We ran r²SCAN on Ir<sub>5</sub>Si<sub>3</sub> (P4/nmm) and found that its formation energy from the elements is -0.60 eV per atom.
We ran r²SCAN on Al<sub>6</sub>Mg<sub>5</sub>O<sub>14</sub> (P-1) and found that its calculated density is 3.61 g/cm3, its ΔE vs. competing phases is 50 meV per atom and its cohesive energy (E<sub>coh</sub>) is 5.95 eV per atom.
When Co3Zn (Pm-3m) is calculated with r²SCAN, the mean atomic volume is 11.4 Å3/atom.
We ran HSE06 on SrFe2O4 (Pca21) and found that its calculated direct gap E<sub>g</sub>^dir is 4.38 eV and its calculated E<sub>g</sub>^SOC is 4.33 eV.
When BiPb<sub>3</sub>In (Cm) is calculated with r2SCAN+rVV10, the K<sub>0</sub> is 46 GPa.
When Ca<sub>2</sub>Ge<sub>3</sub>O<sub>8</sub> (R-3m) (temperature: 300) is calculated with r²SCAN, the c-axis κ<sub>lat</sub> at room temperature from first-principles Boltzmann transport (r²SCAN) is 12.29 W m⁻¹ K⁻¹.
When MgBe3O4 (Pmn21) is calculated with r2SCAN, harmonic, the lowest Γ-point optical phonon frequency (r2SCAN, negative if imaginary) is 227 cm-1, the r2SCAN frequency of the highest-lying Γ phonon before the LO-TO correction is 879 cm-1, the lowest r2SCAN frequency of phonon modes that double the primitive cell (negative if imaginary) is 127 cm-1, the phonon ω<sub>min</sub> (r2SCAN, negative if imaginary, else 0) is 0 cm-1, the maximum phonon frequency (r2SCAN) is 1032 cm-1 and the avg. phonon freq. (DFT, r2SCAN) is 557 cm-1.
When GaInCuAgTe<sub>4</sub> (I-4) (temperature: 300) is calculated with Boltzmann equation in r2SCAN+rVV10, the average κ<sub>L</sub> at room temperature (BTE, r2SCAN) is 3.46 W m⁻¹ K⁻¹, the lattice thermal conductivity along the least conductive direction at room temperature (BTE, r2SCAN) is 3.22 W m⁻¹ K⁻¹, the anisotropy factor κ<sub>lat</sub>(max)/κ<sub>lat</sub>(min) at room temperature from the BTE with the r2SCAN meta-GGA is 1.11, the r2SCAN BTE mode-averaged phonon linewidth normalized by frequency at room temperature is 2.00 % and the wave-like tunneling fraction of the lattice thermal conductivity at room temperature from the Boltzmann transport equation with r2SCAN is 2.00 %.
We ran r²SCAN on MnNaTe<sub>2</sub> (Pc) and found that its formation energy from the elements is -0.59 eV per atom.
We ran Boltzmann equation in r2SCAN+U on MnMgGe<sub>2</sub>O<sub>6</sub> (R3) (temperature: 300) (remark: without scattering by spins) and found that its Tr(κ<sub>ph</sub>)/3 at room temperature from the phonon Boltzmann equation at the r2SCAN+U level is 12.07 W m⁻¹ K⁻¹, its smallest principal value of the r2SCAN+U lattice thermal conductivity tensor at room temperature is 9.50 W m⁻¹ K⁻¹ and its ratio of κ<sub>ph</sub> along the most conductive direction to that along the least conductive (300 K, Boltzmann equation, r²SCAN+U) is 1.41.
We ran HSE06 on HfPtO<sub>4</sub> (P2/m) and found that its calculated direct gap E<sub>g</sub>^dir is 2.36 eV.
We ran phonons alone in r2SCAN, at 300 K on MoN (P-6m2) (spin-orbit: if heavy) and found that its resistivity due to phonon scattering at room temperature, calculated with the r2SCAN functional and any correction for spin-orbit interaction is 27.83 micro-ohm cm and its r2SCAN electron mean free path at room temperature, including any spin-orbit correction is 3.4 nm.
We ran r2SCAN, of the electrons alone, at long wavelengths on Al<sub>2</sub>BeSiN<sub>4</sub> (I-4) and found that its optical birefringence is 0.000 and its refractive index (RI) is 2.066.
We ran AMSET in r2SCAN with spin-orbit coupling on chalcopyrite ZnGeN<sub>2</sub> (temperature: 300, carriers: electrons, doping: 19) and found that its AMSET electron drift mobility at room temperature is 1244 cm²/(V s), its S (AMSET, n<sub>e</sub> = 10¹⁹ cm⁻³, T = 300 K) is -103 uV/K and its AMSET power factor at room temperature and optimal electron doping is 5.8 μW/(cm K²). In the lab, ZnGeN2 (phase not stated) shows an electron mobility of 17 cm²/(V s) (highest obtained, unintentionally n-type, defective film on sapphire).
We ran r²SCAN on SrCa4Ir (I4/m) and found that its calculated density is 3.09 g/cm3, its ΔE vs. competing phases is 50 meV per atom, its cohesive energy (E<sub>coh</sub>) is 3.06 eV per atom and its electronic density of states at the Fermi level N(E<sub>F</sub>) is 0.79 per eV per atom.
We ran r²SCAN on CdSiP<sub>2</sub> chalcopyrite (no spin) and found that its mean atomic volume is 21.2 Å3/atom.
When monoclinic Nb<sub>2</sub>CuO<sub>6</sub> (P2<sub>1</sub>/c) is calculated with r2SCAN+U, the formation energy from the elements is -2.52 eV per atom.
When Cu<sub>2</sub>Ni<sub>3</sub>P<sub>8</sub> (P-1) is calculated with r²SCAN, the calculated density is 4.33 g/cm3, the ΔE vs. competing phases is 170 meV per atom and the cohesive energy (E<sub>coh</sub>) is 3.93 eV per atom.
When Co<sub>3</sub>Ca<sub>2</sub>SrN<sub>3</sub> (Pmmm) is calculated with Boltzmann equation in r2SCAN, the wave-like tunneling fraction of the lattice thermal conductivity at room temperature from the Boltzmann transport equation with r2SCAN is 1.31 % and the average frequency-normalised phonon broadening at room temperature at the r2SCAN level is 1.0 %.
We ran HSE06 on Zr<sub>4</sub>Hf<sub>3</sub>GeO<sub>16</sub> (P-4) and found that its calculated direct gap E<sub>g</sub>^dir is 5.99 eV, its calculated density is 7.78 g/cm3 and its ΔE vs. competing phases is 26 meV per atom.
When BN (F-43m) is calculated with r²SCAN, the calculated density is 3.50 g/cm3 and the cohesive energy (E<sub>coh</sub>) is 6.81 eV per atom. Measurements on it find a density of 3.49 g/cm³ (zincblende, ceramic, sintered compact) and a cohesive energy of 6.8 eV per atom (zincblende).
We ran G0W0 with spin-orbit coupling on AlZnAsTe (R3m) and found that its calculated E<sub>g</sub> is 2.04 eV.
When LiHf3N4 (I-43m) is calculated with r²SCAN, the K<sub>0</sub> is 212 GPa.
When Be<sub>4</sub>CuN<sub>3</sub> (R-3m) (gap: HSE06, wavelength: 589, thickness: 500) is calculated with r2SCAN+rVV10 with independent particles and HSE06's gap, the variation of the optical absorption onset with polarisation is 0.53 eV, the absorption coefficient at 589 nm is 0.00 per μm, the theoretical maximum solar cell efficiency for a film 500 nm thick is 15.5 % and the IPA optical dielectric constant is 6.39.
We ran GGA-PBEsol on Ni<sub>2</sub>SrAs (R-3m) and found that its formation energy from the elements is -0.49 eV per atom.
When Si<sub>3</sub>O<sub>6</sub>At (C2/m) is calculated with HSE06, the calculated E<sub>g</sub> is 2.59 eV.
We ran r2SCAN+rVV10 with the gap of HSE06, with independent particles on BeMoN2 (P63mc) and found that its largest principal refractive index at 1550 nm is 3.58.
When Hf<sub>3</sub>TlS<sub>6</sub> (P-3m1) is calculated with r²SCAN, the intrinsic (phonon-limited) resistivity along the easy transport direction at room temperature is 104.07 micro-ohm cm.
We ran GGA-PBEsol on the (0001) surface of TiWRe2 (R-3m) and found that its surface energy per unit area is 3.63 J m⁻².
When Sn<sub>6</sub>GeO<sub>8</sub> (F-43m) is calculated with r²SCAN, the calculated density is 5.19 g/cm3 and the cohesive energy (E<sub>coh</sub>) is 4.52 eV per atom.
When SnBi<sub>2</sub>Te<sub>4</sub> (R-3m) is calculated with r2SCAN+rVV10, the mean atomic volume is 33.9 Å3/atom.
We ran perturbation theory (r2SCAN) on AlCdCuTe<sub>3</sub> (Cm) and found that its electronic relative permittivity ε<sub>el</sub> provided to AMSET is 8.4.